2H-SnS2 (space group P-3m1), +1% uniaxial strain along [1-100]
functional: PET-MAD-S 1.6+D3(BJ) (machine-learned potential)
energy relative to the unstrained cell: 0.857 meV/atom
uniaxial stress, positive in tension: 1.155 GPa

cubic RbZnF₃, +1.5% equibiaxial strain in (111), other strain components zero
functional: DFT-PBE
energy relative to the unstrained cell: 3.152 meV/atom
mean in-plane stress, positive in tension: 2.224 GPa

LaAgSb₂ (lanthanum silver antimonide) (space group P4/nmm, No. 129), biaxial ε∥ = -1.2%, (100) plane
functional: PET-OMAD-S (machine-learned potential)
energy relative to the unstrained cell: 2.250 meV/atom
mean in-plane stress, positive in tension: -1.271 GPa

InScZnO₄ (indium scandium zinc oxide) (space group R3m, No. 160), biaxial ε∥ = -1%, (0001) plane
functional: SevenNet-l3i5 (machine-learned potential)
energy relative to the unstrained cell: 2.395 meV/atom
mean in-plane stress, positive in tension: -2.981 GPa

beta-SiC, biaxial ε∥ = -0.5%, (001) plane
functional: PW91
energy relative to the unstrained cell: 0.655 meV/atom
mean in-plane stress, positive in tension: -2.192 GPa

Nb₄S₅Se₃ (space group P3m1, No. 156), biaxial ε∥ = +3%, (0001) plane
functional: PBE+D3(BJ)
energy relative to the unstrained cell: 22.48 meV/atom
mean in-plane stress, positive in tension: 5.934 GPa

anatase TiO2 (space group I41/amd), -2% biaxial strain in the (001) plane
functional: Buckingham (force field)
energy relative to the unstrained cell: 12.59 meV/atom
mean in-plane stress, positive in tension: -9.020 GPa

HfSn₂S₅Se, freestanding sheet, in-plane strain: -1.2%, biaxial
functional: PET-OMat-S (machine-learned potential)
energy relative to the unstrained cell: 2.952 meV/atom
mean in-plane stress, positive in tension: -1.020 N/m

intermetallic PrMnCo (space group Ima2, No. 46), biaxial ε∥ = -2.4%, (001) plane
functional: MACE-MPA-0 (machine-learned potential)
remark: doubtful: it relaxed to a cell whose proportions differ from the given one's by over 8%
energy relative to the unstrained cell: 6.059 meV/atom
mean in-plane stress, positive in tension: -2.310 GPa

HfWTi₂O₈ (hafnium tungsten titanium oxide) (space group Pmmm, No. 47), +2.4% equibiaxial strain in (001), other strain components zero
functional: DFT-PBEsol
energy relative to the unstrained cell: 22.62 meV/atom
mean in-plane stress, positive in tension: 13.23 GPa

PbCd₅Se₆ (lead cadmium selenide) (space group P3m1, No. 156), biaxial ε∥ = +2.4%, (0001) plane
functional: DFT-PBE
remark: doubtful
energy relative to the unstrained cell: 6.600 meV/atom

hcp Zr, biaxial ε∥ = -2.4%, (0001) plane
functional: PET-MAD-S 1.6 (machine-learned potential)
energy relative to the unstrained cell: 14.63 meV/atom
mean in-plane stress, positive in tension: -4.147 GPa

2H-Au, biaxial ε∥ = +0.5%, (112̄0) plane
functional: EAM (force field)
energy relative to the unstrained cell: 0.447 meV/atom
mean in-plane stress, positive in tension: 0.874 GPa

Zn6S3SeTe2 (space group P3m1), -0.8% biaxial strain in the (0001) plane
functional: DFT-PBEsol
energy relative to the unstrained cell: 1.388 meV/atom
mean in-plane stress, positive in tension: -1.052 GPa

TaWMo₂C₄ (tantalum tungsten molybdenum carbide) (space group P6̄m2, No. 187), +3% axial strain along [11̄00] at fixed cross-section
functional: PET-OMat-S (machine-learned potential)
energy relative to the unstrained cell: 11.74 meV/atom
uniaxial stress, positive in tension: 9.969 GPa

intermetallic Ni₂Cu₃ (space group C2/m, No. 12), biaxial ε∥ = -1%, (001) plane
functional: EAM (force field)
energy relative to the unstrained cell: 1.637 meV/atom
mean in-plane stress, positive in tension: -2.303 GPa